LDA gives a La-for-Pu substitution in fcc PuH2 (1 out of 8) (remark: not the ground state) a substitutional energy of -0.70 eV.
HISS predicts that CsNiBr3(11-20) surface in P63/mmc, no. 194 (film thickness 11.1 Å) has a calculated band gap of 3.68 eV.